First-principles data

With DFT (LDA), we obtain for neutral interstitial oxygen in Mg3Pd in P6_3cm (simulation box of 24 atoms) a density of electronic states g(E) within roughly 0.4 eV on either side of the Fermi level of 0.379 states/eV per atom. With DFT (LDA), we obtain for Sc3C2Sb in P6_3/mmc (remark: doubtful: the average over energy may be far from the value at the Fermi level itself, and can even change the other way) a density of electronic states g(E) within roughly 0.4 eV on either side of the Fermi level of 0.551 states/eV per atom. With DFT-HSE06, we obtain for niobium incorporated on the hafnium sublattice in ordered Hf0.5Zr0.5N in P-6m2 (on 1 of 9 sublattice sites) a density of electronic states g(E) within roughly 0.4 eV on either side of the Fermi level of 0.213 states/eV per atom. Calculations on Co substituting for Mg in Mg6Si2N in Fm-3m (1 in 48) with DFT-PBEsol yield a density of electronic states g(E) within roughly 0.4 eV on either side of the Fermi level of 0.367 states/eV per atom, a spin polarization around the Fermi energy of -1.10 %, a total spin moment per cell of 0.689 μ_B and a largest single-site spin moment (m_max) of 0.507 μ_B. With SCAN+rVV10, we obtain for germanium incorporated on the gallium sublattice in Ba2GaSn6 in Fm-3m (on 1 of 4 sublattice sites) a density of electronic states g(E) within roughly 0.4 eV on either side of the Fermi level of 0.484 states/eV per atom. With DFT-HSE06, we obtain for La2AgCu3As4 in P-4m2 a density of electronic states g(E) within roughly 0.4 eV on either side of the Fermi level of 0.131 states/eV per atom. With DFT-r2SCAN, we obtain for Ba3AlSb2O9 in P-3m1 a density of electronic states g(E) within roughly 0.4 eV on either side of the Fermi level of 0.063 states/eV per atom. With DFT (LDA), we obtain for Ag5InSn in P4/mmm a density of electronic states g(E) within roughly 0.4 eV on either side of the Fermi level of 0.368 states/eV per atom. Calculations on BaIrNiZn in R3m with DFT-PBEsol yield a density of electronic states g(E) within roughly 0.4 eV on either side of the Fermi level of 0.675 states/eV per atom. Calculations on a neutral vacant barium site (next to 2 Ag and 1 Au) in Ba8AuAg3 in R-3m (simulation box of 24 atoms) with DFT-HSE06 yield a density of electronic states g(E) within roughly 0.4 eV on either side of the Fermi level of 0.859 states/eV per atom. With mBEEF, we obtain for zinc diselenide (ZnSe2) in Fm-3m a density of electronic states g(E) within roughly 0.4 eV on either side of the Fermi level of 0.574 states/eV per atom. With BEEF-vdW, we obtain for Sn substituting for In in Ba2SrIn in P4/mmm (25% Sn) a density of electronic states g(E) within roughly 0.4 eV on either side of the Fermi level of 1.157 states/eV per atom. Calculations on Mg substituting for Li in LiNi2P2 in I4/mmm (1 in 5) with mBEEF yield a density of electronic states g(E) within roughly 0.4 eV on either side of the Fermi level of 0.481 states/eV per atom. With HISS, we obtain for La2ScPt2 in P4/mbm a density of electronic states g(E) within roughly 0.4 eV on either side of the Fermi level of 0.816 states/eV per atom. Calculations on Zr4AlC3 in P6_3/mmc with DFT-PBEsol yield a density of electronic states g(E) within roughly 0.4 eV on either side of the Fermi level of 0.273 states/eV per atom. With DFT-r2SCAN, we obtain for copper incorporated on the manganese sublattice in CrMnRh6 in P4/mmm (on 1 of 4 sublattice sites) a density of electronic states g(E) within roughly 0.4 eV on either side of the Fermi level of 1.091 states/eV per atom, a spin polarization around the Fermi energy of 27.71 %, a total spin moment per cell of 15.43 μ_B and a largest single-site spin moment (m_max) of 3.851 μ_B. With HISS, we obtain for a neutral vanadium-on-gold antisite defect in V4AuSiC2 in P-6m2 (simulation box of 32 atoms) a density of electronic states g(E) within roughly 0.4 eV on either side of the Fermi level of 0.439 states/eV per atom. With DFT-r2SCAN, we obtain for antimony incorporated on the tin sublattice in AgSn2Bi in P2_1/m (on 1 of 12 sublattice sites) a density of electronic states g(E) within roughly 0.4 eV on either side of the Fermi level of 0.429 states/eV per atom. Calculations on nickel incorporated on the gold sublattice in Au2Zn3 in P-3m1 (on 1 of 18 sublattice sites) with DFT-HSE06 yield a density of electronic states g(E) within roughly 0.4 eV on either side of the Fermi level of 0.318 states/eV per atom. With HSE12s, we obtain for a neutral vacant tin site (site 2 of 3) in La2Pd3InSn4 in P-4m2 (simulation box of 30 atoms) a density of electronic states g(E) within roughly 0.4 eV on either side of the Fermi level of 0.379 states/eV per atom. With DFT-HSE06, we obtain for magnesium incorporated on the zinc sublattice (site 1 of 3) in TiNi3Zn2 in P-3m1 (on 1 of 12 sublattice sites) a density of electronic states g(E) within roughly 0.4 eV on either side of the Fermi level of 0.506 states/eV per atom. Calculations on MgAg2Ga5 in Pbam with mBEEF yield a density of electronic states g(E) within roughly 0.4 eV on either side of the Fermi level of 0.327 states/eV per atom. With DFT-r2SCAN, we obtain for Hf3Ta2S3Se7 in P3m1 a density of electronic states g(E) within roughly 0.4 eV on either side of the Fermi level of 0.308 states/eV per atom. With HSE03, we obtain for a neutral Si-on-Mn antisite in Y2MnSi2 in C2/m (30-atom cell) a density of electronic states g(E) within roughly 0.4 eV on either side of the Fermi level of 0.373 states/eV per atom, a spin polarization around the Fermi energy of 2.24 %, a total spin moment per cell of 4.191 μ_B and a largest single-site spin moment (m_max) of 3.739 μ_B.